Computed values

Formula & Space group & Method & Adsorption energy of S by HSE06 [eV] \\
\hline
CaHg$_{2}$Te$_{3}$(010) & No. 9 & the study of adsorption in HSE06 (starting from r2SCAN+rVV10's structures) & 0.19 \\